Simulation summary

r2SCAN meta-GGA run on CuAgB2S2Se2 (C2) finished: shortest B–neighbor distance in the first coordination shell = 1.934 angstrom, largest B–ligand distance in the first coordination shell = 2.110 angstrom
r2SCAN+rVV10 run on AlB3N4 (Cm) finished: shortest B–neighbor distance in the first coordination shell = 1.465 angstrom, largest B–ligand distance in the first coordination shell = 1.475 angstrom
r2SCAN meta-GGA run on Mg2BN2Br (C2/c) finished: shortest B–neighbor distance in the first coordination shell = 1.336 angstrom, largest B–ligand distance in the first coordination shell = 1.336 angstrom